First-principles data

Formula  Space group  Method  Result
Sr8Ga2Sn  C2/m  DFT-r2SCAN  second-order elastic constant C46 -0.2 GPa
Ir3GeB  P21/m, monoclinic  DFT-r2SCAN  second-order elastic constant C44 135 GPa; second-order elastic constant C55 94.7 GPa; second-order elastic constant C66 90.1 GPa; second-order elastic constant C15 -4.1 GPa; second-order elastic constant C25 -14.3 GPa; second-order elastic constant C35 42.6 GPa
CsKAuSb  P21/m, monoclinic  r2SCAN+rVV10  second-order elastic constant C11 36.3 GPa; second-order elastic constant C12 9.6 GPa; second-order elastic constant C13 16.5 GPa; second-order elastic constant C22 26.4 GPa; second-order elastic constant C23 19.1 GPa; second-order elastic constant C33 32.1 GPa
Na2Mn2(C2O4)(SO3)2·2H2O  C2/c, monoclinic  r2SCAN+U+rVV10  second-order elastic constant C44 19.6 GPa; second-order elastic constant C55 20.7 GPa; second-order elastic constant C66 11.7 GPa; second-order elastic constant C15 -1.2 GPa; second-order elastic constant C25 2.7 GPa; second-order elastic constant C35 -1.2 GPa
HfZr2NiRh2Al3  Amm2, orthorhombic  DFT-r2SCAN  second-order elastic constant C11 189 GPa; second-order elastic constant C12 144 GPa; second-order elastic constant C13 141 GPa; second-order elastic constant C22 236 GPa; second-order elastic constant C23 97.9 GPa; second-order elastic constant C33 237 GPa
Y4AlGe3  Pmm2, orthorhombic  DFT-r2SCAN  second-order elastic constant C11 157 GPa; second-order elastic constant C12 61.6 GPa; second-order elastic constant C13 23.4 GPa; second-order elastic constant C22 145 GPa; second-order elastic constant C23 39.8 GPa; second-order elastic constant C33 179 GPa
La2RhPd3Si4  P-4m2  DFT-r2SCAN  second-order elastic constant C11 209 GPa; second-order elastic constant C12 69.7 GPa; second-order elastic constant C13 109 GPa; second-order elastic constant C33 186 GPa; second-order elastic constant C44 72.7 GPa; second-order elastic constant C66 15.7 GPa
MnMo2F12  P-1, triclinic  r2SCAN+U+rVV10  second-order elastic constant C45 3.2 GPa; second-order elastic constant C46 0.1 GPa; second-order elastic constant C56 -4.1 GPa
Ta5Nb2Pt  C2/m  DFT-r2SCAN  second-order elastic constant C46 -3.1 GPa
K3FeO3  C2/m, monoclinic  r2SCAN+U  second-order elastic constant C46 5.9 GPa
Ho2O2Se  P-3m1, trigonal  DFT-r2SCAN  second-order elastic constant C11 211 GPa; second-order elastic constant C12 88.3 GPa; second-order elastic constant C13 77.1 GPa; second-order elastic constant C33 219 GPa; second-order elastic constant C44 82.9 GPa; second-order elastic constant C14 1.8 GPa
Sc5ZrZn6  Cmmm, orthorhombic  DFT-r2SCAN  second-order elastic constant C11 170 GPa; second-order elastic constant C12 17.6 GPa; second-order elastic constant C13 71.8 GPa; second-order elastic constant C22 172 GPa; second-order elastic constant C23 69.7 GPa; second-order elastic constant C33 118 GPa